Simulation summary

HISS gives ThCr2Si2-type BaRh$_2$As$_2$ a density of states within about 0.2 eV of the Fermi level of 0.377 states/eV per atom.
LDA gives CoAuSn$_4$ intermetallic (No. 123) an energy of formation of -0.16 eV per atom.